First-principles data

(100) tetragonal Al5Ni2Ti surface in I4/mmm, 3.9 Å slab | DFT (PBEsol) | surface formation energy 1.96 J m-2
NdO2 in C2/m, (010) surface, 4.0 Å film | r2SCAN meta-GGA | surface formation energy 0.99 J m-2
(100) tetragonal Pd2Si surface in P4/nmm, 5.6 Å slab | r2SCAN meta-GGA | surface formation energy 1.42 J m-2
(110) tetragonal MoNb4 surface in I4/m, 5.1 Å slab | mBEEF (remark: doubtful: it includes the strain energy of another functional's geometry) | surface formation energy 2.53 J m-2
(100) tetragonal Pt3Ti surface in I4/mmm, 9.7 Å slab | HSE06 hybrid DFT (remark: doubtful: it includes the strain energy of another functional's geometry) | surface formation energy 2.48 J m-2
(110) tetragonal ZnHgTe2 surface in I-42d, 13.4 Å slab | SevenNet-0 (machine-learned potential) | surface formation energy 0.14 J m-2
(100) orthorhombic Cu2Au3Pd3 surface in Immm, 5.9 Å slab | rev-vdW-DF2 (remark: doubtful: it includes the strain energy of another functional's geometry) | surface formation energy 1.72 J m-2
(100) tetragonal AlInZr2 surface in I4/mmm, 4.3 Å slab | r2SCAN meta-GGA | surface formation energy 1.46 J m-2